crystal, symmetry, theory, formation energy [eV/atom]
NiAg2Cu2Al5, "Cm, monoclinic", MACE-MPA-0 (machine-learned potential), -0.2